r2SCAN+rVV10 predicts that Na2SmAcTe4 (sodium samarium actinium telluride) (P2/m) has a DOS effective mass md* of the conduction band of 0.71 m_e, an effective conduction band density of states (300 K) of 1.5e+19 cm⁻³, a ΔE to next CB of 0.06 eV, a hole mass of 0.95 m_e, a hole density-of-states effective mass of 2.5 m_e and a valence-band effective DOS at room temperature of 1e+20 cm⁻³.